Calculated properties

At the HSEsol level, BaPdZnIn [R3m] shows a calculated bandgap of 0.00 eV.